Formula	Symmetry	Case	Theory	Result	lab value
Fe2 Mo1 O6	R3m	-	r²SCAN	crystal density 4.14 g/cm3; E_hull (compound itself excluded from the hull) 99 meV atom⁻¹; cohesion energy 5.32 eV atom⁻¹	-
In2Se3	R3m	-	r2SCAN+rVV10	crystal density 5.68 g/cm3; E_hull (compound itself excluded from the hull) -27 meV atom⁻¹; cohesion energy 3.36 eV atom⁻¹	In2Se3 (P63/mmc): density = 5.67 g/cm³; In2Se3 (phase not stated): cohesive energy = 3.05 eV per atom (heats of formation)
O6 Rh1 W1 Y1	Pna2₁	-	r²SCAN	crystal density 7.42 g/cm3; E_hull (compound itself excluded from the hull) 4 meV atom⁻¹; cohesion energy 6.27 eV atom⁻¹	-
H6 Ru1 Sr2	Fm-3m	-	r²SCAN	crystal density 4.29 g/cm3; E_hull (compound itself excluded from the hull) -260 meV atom⁻¹; cohesion energy 3.36 eV atom⁻¹	density = 4.25 g/cm³ (fluorite-type metal lattice)
WMo2N3	P63mc	-	r²SCAN	crystal density 11.47 g/cm3; E_hull (compound itself excluded from the hull) 96 meV atom⁻¹; cohesion energy 6.04 eV atom⁻¹; total DOS at the Fermi energy 0.34 per eV per atom	-
KNaHgGe	P21/m	-	r2SCAN+rVV10	crystal density 4.82 g/cm3; E_hull (compound itself excluded from the hull) 70 meV atom⁻¹; cohesion energy 1.91 eV atom⁻¹; total DOS at the Fermi energy 0.05 per eV per atom	-
Ag2 Ca2 O3	Cmme	treated as non-magnetic	r²SCAN	crystal density 4.95 g/cm3; cohesion energy 4.44 eV atom⁻¹	-
Co2 Hf3 Pd13 Sn2	C2/m	-	PBEsol	crystal density 12.43 g/cm3; E_hull (compound itself excluded from the hull) 113 meV atom⁻¹; total DOS at the Fermi energy 0.53 per eV per atom	-
Ga1 Ge1 Mn2 Pa1	I4mm	-	r²SCAN	crystal density 9.00 g/cm3; E_hull (compound itself excluded from the hull) 1 meV atom⁻¹; cohesion energy 4.27 eV atom⁻¹; total DOS at the Fermi energy 0.66 per eV per atom	-
N6 Nb4 V1	P6₃22	-	r²SCAN	crystal density 7.09 g/cm3; E_hull (compound itself excluded from the hull) 14 meV atom⁻¹; cohesion energy 6.64 eV atom⁻¹; total DOS at the Fermi energy 0.21 per eV per atom	-
La2 N3 Sc1	C2/m	-	r²SCAN	crystal density 6.19 g/cm3; cohesion energy 6.05 eV atom⁻¹	-
Al2 O5 Sn2	P2₁	-	r2SCAN+rVV10	crystal density 5.35 g/cm3	-
Ni4 S3 Se1	P-6m2	-	r²SCAN	crystal density 5.84 g/cm3; E_hull (compound itself excluded from the hull) 11 meV atom⁻¹; cohesion energy 4.19 eV atom⁻¹	-
Ga2Mo4O9	P-3	-	r2SCAN+U	crystal density 6.59 g/cm3; E_hull (compound itself excluded from the hull) 22 meV atom⁻¹	-
Ag1 As1 Cu2 S4	I-4	-	r2SCAN+rVV10	crystal density 4.72 g/cm3; E_hull (compound itself excluded from the hull) 54 meV atom⁻¹; cohesion energy 3.56 eV atom⁻¹	-
titanium monoboride	Pnma	-	r²SCAN	crystal density 4.60 g/cm3; E_hull (compound itself excluded from the hull) -19 meV atom⁻¹; cohesion energy 6.33 eV atom⁻¹; total DOS at the Fermi energy 0.45 per eV per atom	density = 4.5 g/cm³, cohesive energy = 279 kcal/mol (298 K)